DFT results

When As for Si in plane 1 (site 3, with 1 Y and 4 Si as neighbours) at a contact of amorphous Y0.33Si0.67 on Si, sample 3 is calculated with HSE06 + SOC, the E_seg relative to the bulk is -1.03 eV and the ΔΦBn is -0.126 eV.